{"compound": "amorphous phase of MgSiO3", "system": "one H2O molecule, at one cell's bottleneck, in a ring of 2 Mg, 5 Si and 7 O atoms, centred 1.75 Å from the nearest atom of the undisturbed glass, closest contact H to O 1.85 Å", "method": "transition-state theory on r²SCAN+rVV10", "remark": "not checked against measurements; a learned potential made the glass; for the intact gas, which may also react with the glass; one of the path's saddles is unconfirmed, so the barrier may be too low; a lower path may be missing; uncertain by an order of magnitude or more; a real film may be far more permeable", "log10(P in mol/m/s/Pa) for the given cell, dilute-gas regime, 200 °C": -29.6, "log10(P in mol/m/s/Pa) for the given cell, dilute-gas regime, 400 °C": -25.5, "log10(P in mol/m/s/Pa) for the given cell, dilute-gas regime, 900 °C": -21.2}
{"compound": "amorphous phase of HfAl2O5", "system": "one triplet O2 molecule", "method": "transition-state theory on rev-vdW-DF2 on r²SCAN+rVV10 geometries", "remark": "not checked against measurements; a learned potential made the glass; the search can miss sites where the gas takes an electron or reacts; for the intact gas, which may also react with the glass; uncertain by an order of magnitude or more; a real film may be far more permeable; in some cells the gas is partly an ion, which semilocal DFT favours, or the barrier is only a lower bound for its path, or a lower path may be missing, or some of the gas's spin passes to the glass, or one of the path's saddles is unconfirmed, so the barrier may be too low, or what the saddle joins is unconfirmed, or the top is approximate, as no saddle converged, or another electronic state may be lower", "median log10 gas permeability over 5 cells (mol·m⁻¹·s⁻¹·Pa⁻¹, dilute limit, 25 °C)": -76.3, "median log10 gas permeability over 5 cells (mol·m⁻¹·s⁻¹·Pa⁻¹, dilute limit, 200 °C)": -53.9, "median log10 gas permeability over 5 cells (mol·m⁻¹·s⁻¹·Pa⁻¹, dilute limit, 400 °C)": -42.5}
{"compound": "amorphous TiSi2O6", "system": "one He atom, at one cell's bottleneck, in a ring of 2 Ti, 4 Si and 6 O atoms, centred 2 Å from the nearest atom of the undisturbed glass, closest contact He to O 2.32 Å", "method": "transition-state theory on r²SCAN+rVV10", "remark": "not checked against measurements; a learned potential made the glass; uncertain by an order of magnitude or more; a real film may be far more permeable", "log10(P in mol/m/s/Pa) for the given cell, dilute-gas regime, 25 °C": -17.8, "log10(P in mol/m/s/Pa) for the given cell, dilute-gas regime, 200 °C": -16.1, "log10(P in mol/m/s/Pa) for the given cell, dilute-gas regime, 400 °C": -15.1, "log10(P in mol/m/s/Pa) for the given cell, dilute-gas regime, 900 °C": -14.2}
{"compound": "methylated silica glass (SiCOH) with equal numbers of methyl groups and Si atoms (simulation cell Si22C22O33H66)", "system": "one NO molecule", "method": "transition-state theory on r²SCAN+rVV10", "remark": "not checked against measurements; the glass is a bond-switching model; the search can miss sites where the gas takes an electron or reacts; uncertain by an order of magnitude or more; a real film may be far more permeable; in some cells the gas only turns or shifts at the saddle, or the barrier is only a lower bound for its path, or a lower path may be missing, or what the saddle joins is unconfirmed, or the top is approximate, as no saddle converged, or one of the path's saddles is unconfirmed, so the barrier may be too low", "median log10 gas permeability over 5 cells (mol·m⁻¹·s⁻¹·Pa⁻¹, dilute limit, 25 °C)": -16.9, "median log10 gas permeability over 5 cells (mol·m⁻¹·s⁻¹·Pa⁻¹, dilute limit, 200 °C)": -16.1, "median log10 gas permeability over 5 cells (mol·m⁻¹·s⁻¹·Pa⁻¹, dilute limit, 400 °C)": -15.6}
{"compound": "amorphous phase of Na2Si2O5", "system": "one Ar atom, at one cell's bottleneck, in a ring of 2 Na, 4 Si and 6 O atoms, centred 2.13 Å from the nearest atom of the undisturbed glass, closest contact Ar to Na 2.53 Å", "method": "transition-state theory on r²SCAN+rVV10", "remark": "not checked against measurements; a learned potential made the glass; bonds of the glass change; uncertain by an order of magnitude or more; a real film may be far more permeable", "log10(P in mol/m/s/Pa) for the given cell, dilute-gas regime, 25 °C": -42.2, "log10(P in mol/m/s/Pa) for the given cell, dilute-gas regime, 200 °C": -31.8, "log10(P in mol/m/s/Pa) for the given cell, dilute-gas regime, 400 °C": -26.5}
{"compound": "amorphous phase of LaAlO3", "system": "one H2O molecule", "method": "transition-state theory on r²SCAN+rVV10", "remark": "not checked against measurements; a learned potential made the glass; for the intact gas, which may also react with the glass; may be too low, as a cell with no path isn't counted; uncertain by an order of magnitude or more; a real film may be far more permeable; in some cells the gas reacts beyond the saddle, or one of the path's saddles is unconfirmed, so the barrier may be too low, or a lower path may be missing", "log10 permeability, mol m⁻¹ s⁻¹ Pa⁻¹, dilute gas, 200 °C, one-cell median": -33.2, "log10 permeability, mol m⁻¹ s⁻¹ Pa⁻¹, dilute gas, 400 °C, one-cell median": -28.3}
{"compound": "amorphous Si44O66 cell representing SiOₓ at x = 1.5", "system": "one NH3 molecule", "method": "transition-state theory on rev-vdW-DF2 on r²SCAN+rVV10 geometries", "remark": "not checked against measurements; the glass is a bond-switching model; for the intact gas, which may also react with the glass; uncertain by an order of magnitude or more; a real film may be far more permeable; in some cells a lower path may be missing, or the gas only turns or shifts at the saddle, or one of the path's saddles is unconfirmed, so the barrier may be too low", "median log10 gas permeability over 5 cells (mol·m⁻¹·s⁻¹·Pa⁻¹, dilute limit, 200 °C)": -24.5, "median log10 gas permeability over 5 cells (mol·m⁻¹·s⁻¹·Pa⁻¹, dilute limit, 400 °C)": -22.0, "median log10 gas permeability over 5 cells (mol·m⁻¹·s⁻¹·Pa⁻¹, dilute limit, 900 °C)": -19.1}
{"compound": "Si30C10O55H30 model of organosilicate glass (SiCOH) with a methyl-to-silicon ratio of 1:3", "system": "one NH3 molecule, at one supercell's bottleneck, with a closest H–H contact of 2.08 Å and its centre 1.11 Å from the nearest atom of the empty host", "method": "transition-state theory on r²SCAN+rVV10", "remark": "not checked against measurements; the glass is a bond-switching model; may hold only below about 10^5 Pa; a lower path may be missing; the top is approximate, as no saddle converged; uncertain by an order of magnitude or more; a real film may be far more permeable", "log10(P in mol/m/s/Pa) for the given cell, dilute-gas regime, 25 °C": -19.9}
{"compound": "amorphous SiOₓ with x = 1.75 (modelled as Si40O70)", "system": "one HF molecule, at one cell's bottleneck, centred 2.72 Å from the nearest atom of the undisturbed glass, closest contact H to O 2.05 Å", "method": "transition-state theory on r²SCAN+rVV10", "remark": "not checked against measurements; the glass is a bond-switching model; may hold only below about 10^3 Pa; uncertain by an order of magnitude or more; a real film may be far more permeable", "log10(P in mol/m/s/Pa) for the given cell, dilute-gas regime, 25 °C": -10.1}
{"compound": "porous organosilica glass (SiCOH) with Me/Si = 2/3 (simulation cell: Si27C18O45H54)", "system": "one NO molecule, at one supercell's bottleneck, with a closest O–H contact of 2.82 Å and its centre 2.87 Å from the nearest atom of the empty host", "method": "transition-state theory on r²SCAN+rVV10", "remark": "not checked against measurements; the glass is a bond-switching model; the search can miss sites where the gas takes an electron or reacts; a lower path may be missing; the top is approximate, as no saddle converged; uncertain by an order of magnitude or more; a real film may be far more permeable", "log10(P in mol/m/s/Pa) for the given cell, dilute-gas regime, 25 °C": -10.8, "log10(P in mol/m/s/Pa) for the given cell, dilute-gas regime, 200 °C": -11.4, "log10(P in mol/m/s/Pa) for the given cell, dilute-gas regime, 400 °C": -11.6}
{"compound": "amorphous GeO2", "system": "one Ar atom, at one cell's bottleneck, in a ring of 7 Ge and 7 O atoms, centred 2.36 Å from the nearest atom of the undisturbed glass, closest contact Ar to O 2.77 Å", "method": "transition-state theory on r²SCAN+rVV10", "remark": "not checked against measurements; a learned potential made the glass; uncertain by an order of magnitude or more; a real film may be far more permeable", "log10(P in mol/m/s/Pa) for the given cell, dilute-gas regime, 25 °C": -23.7, "log10(P in mol/m/s/Pa) for the given cell, dilute-gas regime, 200 °C": -20.1, "log10(P in mol/m/s/Pa) for the given cell, dilute-gas regime, 400 °C": -18.3}
{"compound": "amorphous phase of ZrSiO4", "system": "one H2 molecule, at one cell's bottleneck, in a ring of 2 Zr, 3 Si and 5 O atoms, centred 1.96 Å from the nearest atom of the undisturbed glass, closest contact H to O 2.12 Å", "method": "transition-state theory on r²SCAN+rVV10", "remark": "not checked against measurements; a learned potential made the glass; uncertain by an order of magnitude or more; a real film may be far more permeable", "log10(P in mol/m/s/Pa) for the given cell, dilute-gas regime, 25 °C": -29.9, "log10(P in mol/m/s/Pa) for the given cell, dilute-gas regime, 200 °C": -23.9, "log10(P in mol/m/s/Pa) for the given cell, dilute-gas regime, 400 °C": -20.9, "log10(P in mol/m/s/Pa) for the given cell, dilute-gas regime, 900 °C": -17.7}
{"compound": "regular-density glassy SiO2 (structure created by bond switching)", "system": "one NO molecule", "method": "transition-state theory on PBE0-D3(BJ) on r²SCAN+rVV10 geometries", "remark": "not checked against measurements; the glass is a bond-switching model; the search can miss sites where the gas takes an electron or reacts; uncertain by an order of magnitude or more; a real film may be far more permeable; in some cells one of the path's saddles is unconfirmed, so the barrier may be too low", "median log10 gas permeability over 5 cells (mol·m⁻¹·s⁻¹·Pa⁻¹, dilute limit, 25 °C)": -26.0, "median log10 gas permeability over 5 cells (mol·m⁻¹·s⁻¹·Pa⁻¹, dilute limit, 200 °C)": -22.1, "median log10 gas permeability over 5 cells (mol·m⁻¹·s⁻¹·Pa⁻¹, dilute limit, 400 °C)": -20.1, "median log10 gas permeability over 5 cells (mol·m⁻¹·s⁻¹·Pa⁻¹, dilute limit, 900 °C)": -17.9}
{"compound": "amorphous phase of MgAl2O4", "system": "one He atom, at one cell's bottleneck, in a ring of 2 Al, 2 Mg and 4 O atoms, centred 1.87 Å from the nearest atom of the undisturbed glass, closest contact He to Al 2.05 Å", "method": "transition-state theory on r²SCAN+rVV10", "remark": "not checked against measurements; a learned potential made the glass; uncertain by an order of magnitude or more; a real film may be far more permeable", "log10(P in mol/m/s/Pa) for the given cell, dilute-gas regime, 25 °C": -35.1, "log10(P in mol/m/s/Pa) for the given cell, dilute-gas regime, 200 °C": -27.1, "log10(P in mol/m/s/Pa) for the given cell, dilute-gas regime, 400 °C": -23.1}
{"compound": "amorphous phase of Nb2O5", "system": "one H2O molecule", "method": "transition-state theory on r²SCAN+rVV10", "remark": "not checked against measurements; a learned potential made the glass; for the intact gas, which may also react with the glass; uncertain by an order of magnitude or more; a real film may be far more permeable; in some cells one of the path's saddles is unconfirmed, so the barrier may be too low, or a lower path may be missing, or what the saddle joins is unconfirmed, or the barrier is only a lower bound for its path, or the energy may include a settling of the glass", "median log10 gas permeability over 5 cells (mol·m⁻¹·s⁻¹·Pa⁻¹, dilute limit, 200 °C)": -17.5, "median log10 gas permeability over 5 cells (mol·m⁻¹·s⁻¹·Pa⁻¹, dilute limit, 400 °C)": -17.0}
{"compound": "amorphous GeSe2", "system": "one NH3 molecule, at one cell's bottleneck, centred 2.15 Å from the nearest atom of the undisturbed glass, closest contact H to Se 2.62 Å", "method": "transition-state theory on r²SCAN+rVV10", "remark": "not checked against measurements; a learned potential made the glass; one of the path's saddles is unconfirmed, so the barrier may be too low; a lower path may be missing; uncertain by an order of magnitude or more; a real film may be far more permeable", "log10(P in mol/m/s/Pa) for the given cell, dilute-gas regime, 200 °C": -18.3, "log10(P in mol/m/s/Pa) for the given cell, dilute-gas regime, 400 °C": -17.2}